Calculated properties

We ran r2SCAN+rVV10 on LiBiTe2 [R-3m] and found that its density is 6.68 g/cm³, its energy above competing phases is 6 meV/atom and its cohesive energy is 2.90 eV/atom.
When BaMgPb [No. 129] is calculated with HSE06 with spin-orbit coupling, the theoretical band gap is 0.00 eV.
We ran r2SCAN+D4 on nitrosyl bromide [No. 62] and found that its magnetic moment is 0.00 μB per atom.
We ran r²SCAN on MnAg7O2 [No. 166] and found that its formation energy is -0.57 eV per atom.
When K2CrF4 [No. 139] is calculated with HSE06, the theoretical band gap is 1.59 eV.
We ran HSE06 on RbRa2Nb3O10 [Cmc21] and found that its theoretical least direct gap is 4.68 eV, its theoretical band gap with spin-orbit coupling is 4.07 eV, its density is 6.49 g/cm³ and its energy above competing phases is 28 meV/atom.
When Na2LiGaAs2 [No. 64] is calculated with r²SCAN, the density is 3.67 g/cm³, the energy above competing phases is -71 meV/atom and the cohesive energy is 2.74 eV/atom.
We ran r²SCAN on Ti5W3B4N4 [No. 38] and found that its volume is 10.0 Å³ per atom.
We ran r2SCAN+rVV10 on ordered Bi2Se1.5S1.5 [No. 31] and found that its formation energy is -0.44 eV per atom.
We ran r²SCAN on Mn2AuGe [No. 123] and found that its density is 9.87 g/cm³, its cohesive energy is 3.59 eV/atom and its states at Fermi level is 0.366 per eV per atom.
When IrSBr [No. 12] is calculated with r2SCAN+rVV10, the density is 7.91 g/cm³, the energy above competing phases is 75 meV/atom and the cohesive energy is 4.44 eV/atom.
When Pa3P4 [No. 220] is calculated with r²SCAN, the formation energy is -1.36 eV per atom.
We ran r²SCAN on LaSbBr6 [P3] and found that its volume is 34.6 Å³ per atom.
When PtSiS [Pbca] is calculated with r²SCAN, the volume is 16.6 Å³ per atom.
We ran r²SCAN on CeNiAs2 [P4/nmm] and found that its formation energy is -0.98 eV per atom.
We ran r2SCANh on Ra2TiPoO6 [No. 225] and found that its magnetic moment is 0.00 μB per atom.